We ran DFT (PBEsol) on the point defect Bi_Si in zinc-blende Ge0.5Si0.5 (ordered model, q = +1) (remark: from a small supercell, whose images affect the defect strongly) and found that its on-site IFC of Bi (isotropic) is 10.7 eV/Å².